Simulation summary

## gaseous MoH(Si(OSiH3)3)(CO)5
ωB97X-D3(BJ) results
magnitude of the dipole moment: 0.71 D

## gaseous Mo(N(CH3)2)Br3
ωB97X-D3(BJ) results
magnitude of the dipole moment: 5.34 D

## gaseous [IrCl(CO)2]2
PBE0-D3(BJ) results
total dipole moment: 0.05 D

## gaseous WH2(CH3)4
ωB97X-D3(BJ) results
magnitude of the dipole moment: 1.91 D

## free pair of neutral lanthanum and rhenium atoms, most stable electronic state found, plus sign indicates excess positive charge on the Re side
scalar-relativistic r2SCAN results
dipole moment at a separation of 0.9 Å: 2.66 D
dipole moment at a separation of 1 Å: -0.33 D
dipole moment at a separation of 1.1 Å: -0.69 D
dipole moment at a separation of 1.2 Å: -1.15 D
dipole moment at a separation of 1.3 Å: -1.33 D
dipole moment at a separation of 1.4 Å: -1.40 D

## gaseous BCl2PH2
ωB97X-D3(BJ) results
magnitude of the dipole moment: 1.02 D

## gaseous Ti(NH2NH)(CH3)Cp2
ωB97X-D3(BJ) results
magnitude of the dipole moment: 1.54 D

## gaseous GaH2F
ωB97X-D3(BJ) results
magnitude of the dipole moment: 2.26 D

## gaseous YCp2Cl
ωB97X-D3(BJ) results
magnitude of the dipole moment: 3.57 D

## gaseous IrH4F2
ωB97X-D3(BJ) results
remark: a species has a lower, rearranged form
magnitude of the dipole moment: 2.17 D

## gaseous Co(CO)2(NO)(SMe2), name: dicarbonyl(dimethyl sulfide)(nitrosyl)cobalt
ωB97M-V without VV10//ωB97X-D3(BJ) results
remark: spin-contaminated
permanent electric dipole moment: 4.01 D

## gaseous Sn(HCOO)(CH3)3
ωB97X-D3(BJ) results
magnitude of the dipole moment: 2.34 D

## gaseous Sn(CH3)2F2
ωB97X-D3(BJ) results
magnitude of the dipole moment: 4.37 D

## gaseous Sr2(C9H19N4)4 (C9H19N4 has SMILES CC(=CC(C)=NN(C)C)[N-]N(C)C), from the P21/c polymorph, 2 formula units per primitive cell
rev-vdW-DF2 results
dipole moment magnitude: 0.00 D
average Sr–N bond length: 2.631 Å
average Sr–C bond length: 3.131 Å

## gaseous Mo(SiCl3)Cp2Cl
ωB97X-D3(BJ) results
magnitude of the dipole moment: 7.91 D